First-principles data

r²SCAN+rVV10 predicts that RbPCl6 (C2/c) has an energy separation ΔE to the next valence band of 0.02 eV. r2SCAN meta-GGA gives LiCa3Si2N5 (C2/c) an energy separation ΔE to the next valence band of 0.14 eV. r2SCAN meta-GGA gives strontium metavanadate (SrV2O6) (C2/m) an energy separation ΔE to the next valence band of 0.21 eV. r²SCAN+rVV10 gives YDyGeCl2 (P3m1) an energy separation ΔE to the next valence band of 0.00 eV. r2SCAN meta-GGA predicts that Nb3O7F (Cmmm) has an energy separation ΔE to the next valence band of 0.00 eV. r2SCAN meta-GGA gives SrAuScSe3 (Cmcm) an energy separation ΔE to the next valence band of 0.03 eV. r²SCAN+rVV10 predicts that In2AgSbTe2 (Cmc2_1) has an energy separation ΔE to the next valence band of 0.12 eV. r2SCAN meta-GGA predicts that YAg3Sc2S6 (C2/m) has an energy separation ΔE to the next valence band of 0.26 eV. r²SCAN+rVV10 predicts that Ruddlesden-Popper Zr2Ba3S7 (I4/mmm) has an energy separation ΔE to the next valence band of 0.01 eV. r2SCAN meta-GGA predicts that TlRh(SO4)2 (C2/m) has an energy separation ΔE to the next valence band of 0.26 eV. r²SCAN+rVV10 predicts that NaCeAgSe3 (P21/m) has an energy separation ΔE to the next valence band of 0.39 eV. r²SCAN+rVV10 predicts that BaCa5Te6 (barium calcium telluride) (C2/m) has an energy separation ΔE to the next valence band of 0.00 eV. r2SCAN meta-GGA predicts that RuAgO4F (C2/m) has an energy separation ΔE to the next valence band of 0.44 eV. r2SCAN meta-GGA gives Na2MgGeS4 (I-4) an energy separation ΔE to the next valence band of 0.07 eV. r2SCAN meta-GGA predicts that K2TeF6 (P4_2/mnm) has an energy separation ΔE to the next valence band of 0.00 eV. r²SCAN+rVV10 gives Sr2MgSe3 (strontium magnesium selenide) (Pnma) an energy separation ΔE to the next valence band of 0.05 eV.